DFT (LDA) predicts that Fe substituting for Mo (next to 4 Mo and 4 W) in WMo3 (Fm-3m) (16.7% Fe) (remark: doubtful: the moment doesn't fit the electron count, so bands are partly filled on this k-mesh) has a total magnetization of the cell of 1.823 μ_B and a maximum site-projected spin moment of 1.824 μ_B.
hybrid DFT (HSE06) gives a (11-20) slab of InZnCsCl₆ (P312) (film thickness 12.9 Å) an ionization potential (IP) of 8.28 eV.